First-principles data

- MoTe2 [P-6m2]: HSE06 (remark: doubtful: it includes the strain energy of another functional's geometry) E − E_2H 2.32 meV/atom
- Td-WSe2 [Pmn21]: r2SCAN+D3(BJ) E − E_2H 94.38 meV/atom